Computed values

At the r2SCAN+rVV10 level, 76.1SiO2-8.7P2O5-15.2MgO glass (mol%) (remark: a learned potential made the glass) shows a ρ of 2.391 g/cc, a tensile modulus of 68.5 GPa, an average cation coordination number of 4.08, an avg. bond length of 1.670 Å and an energy of formation of -2.85 eV per atom. At the r²SCAN level, glassy Ni81Al19 (remark: a learned potential made the glass) shows a ρ of 7.829 g/cc, a ⟨CN⟩ of 12.2, an avg. bond length of 2.492 Å and an energy of formation of -0.156 eV per atom. At the r2SCAN+rVV10 level, glassy Hf0.92Si0.08O1.56N0.3 (remark: a learned potential made the glass) shows a ρ of 9.263 g/cc, a tensile modulus of 159 GPa, an average cation coordination number of 6.11, an avg. bond length of 2.098 Å and an energy of formation of -3.32 eV per atom. At the r2SCAN+rVV10 level, 43.8In2O3-32.8MgO-12.5Ga2O3-10.9SnO2 glass (mol%) (remark: a learned potential made the glass) shows a ρ of 6.058 g/cc, a tensile modulus of 120 GPa, an average cation coordination number of 5.41, an avg. bond length of 2.097 Å and an energy of formation of -2.02 eV per atom.